formula; system; theory; remark; barrier to migrate 10 Å from its lowest site [eV]
a-SiO2 with one OH per six Si and one extra Ir atom; q = 0, cell-to-cell mean; PBEsol on r²SCAN geometries; "not checked against measurements; the glass is a bond-switching model; a lower path may be missing"; 2.59